Computed values

When a Cl atom (bonded to Ga of the surface) of reacted SiH2Cl2 (split into ClH2Si (on O) and Cl (on Ga)) on a-InGaZnO4 functionalized with OH at 6.9 groups/nm² (θ = 0.86 nm⁻²) is calculated with r2SCAN+rVV10 (remark: one small patch, and a learned potential made the glass; the surface is metastable, as it has a lower form; other products may be lower), the Cl–Ga(surf) bond length is 2.17 angstrom and the height above the topmost non-hydrogen atom of the adsorbate-free surface is 1.0 angstrom.
We ran r2SCAN ΔSCF on r2SCAN+rVV10 geometries on an Al atom (bonded to H and 2 C, and to O of the surface) of intact adsorbed AlHMe2 on silanol-terminated SiO2 (α-cristobalite, (101) face) with 4.9 single ≡Si–OH sites per nm² (θ = 0.61 nm⁻²) (remark: not checked against measurements) and found that its core-level Al 2p3/2 binding-energy shift (relative to Al bonded to H and 2 C in gaseous AlHMe2) is -1.12 eV, its initial-state part of the Al 2p3/2 shift (relative to Al bonded to H and 2 C in gaseous AlHMe2) is -0.14 eV and its final-state (screening) part of the Al 2p3/2 shift (relative to Al bonded to H and 2 C in gaseous AlHMe2) is -0.98 eV.